First-principles data

zinc-blende GaAs (F-43m), Ga on As's site next to Zn on Ga's site, charge 0, spin 1/2, about Cs symmetry, nucleus: As with 4 Ga at 2.46 to 2.48 Å, 3.77 Å from the atom with the most spin, mean of 2 alike by HSE06 (remark: probably depends on the cell's size) → quadrupole coupling eQVzz/h of ⁷⁵As 22.8 MHz, field-gradient asymmetry η 0.45, net spin on the atom (in its Voronoi cell) 0.030 electrons, net s spin on the atom (in its PAW sphere) 0.001 electrons, net p spin on the atom (in its PAW sphere) 0.016 electrons, net d spin on the atom (in its PAW sphere) 0.001 electrons